Calculations on Y2MnRu3Si4 [C222] with HISS (remark: doubtful) yield an energy of mixing from YMn2Si2 and YRu2Si2 in the I4/mmm structure of 44.87 meV/atom.